First-principles data

crystal	case	method	remark	result
free-standing (001) slab of polar orthorhombic (Pca21) ZrO₂ with 6 cation layers	tin substituted for zirconium in the surface cation layer on the positive polar side, 1 per 53 Å² (1×2) cell, each cell with 2 OH⁻ added on the positive side and 2 H⁺ on the negative, polar axis along c	PBEsol on r2SCAN+rVV10 geometries	not checked against measurements; sensitive to the arrangement of H	dopant-induced shift in the vacuum-level step ΔE_vac (P+ surface minus P− surface) 0.02 eV
a free-standing (0001) film of 7 cation layers cut from wurtzite (P63mc) AlN	2×2 cell, with 3 × (OH⁻ added on the positive face and H⁺ added on the negative face), doped with 1 In for Al per 33 Å² cell, dopants in the outermost cation layer at the polarization's positive face	LDA on r2SCAN+rVV10 geometries	not checked against measurements; sensitive to the arrangement of H	dopant-induced shift in the vacuum-level step ΔE_vac (P+ surface minus P− surface) 0.05 eV
free-standing (111) slab of polar orthorhombic (Pca21) ZrO₂ with 6 cation layers	polar axis c, with 1 × (OH⁻ added on the positive face and H⁺ added on the negative face), doped with 1 La for Zr and 1 interstitial H per 46 Å² cell, dopants in the middle layers	r2SCAN+rVV10	not checked against measurements; sensitive to the arrangement of H; its sign can depend on which middle layer the dopants took	dopant-induced shift in the vacuum-level step ΔE_vac (P+ surface minus P− surface) -0.16 eV
free-standing (111) slab of polar orthorhombic (Pca21) ZrO₂ with 6 cation layers	polar axis c, with 1 × (OH⁻ added on the positive face and H⁺ added on the negative face), doped with 1 Si for Zr per 46 Å² cell, dopants in the middle layers	r2SCAN on r2SCAN+rVV10 geometries	not checked against measurements; sensitive to the arrangement of H; its sign can depend on which middle layer the dopants took	dopant-induced shift in the vacuum-level step ΔE_vac (P+ surface minus P− surface) 0.34 eV
free-standing (100) slab of polar orthorhombic (Pca21) Hf₀.₅Zr₀.₅O₂ with 6 cation layers	polar axis c, Hf and Zr in alternate planes, 1×2 cell, bare, doped with 1 N for O and 1 F for O per 51 Å² cell, dopants in the middle layers	r2SCAN on r2SCAN+rVV10 geometries	not checked against measurements; the doped film is only metastable; its sign can depend on which middle layer the dopants took	change with doping in E_vac(high) − E_vac(low), with high and low denoting the faces as ranked before doping -0.43 eV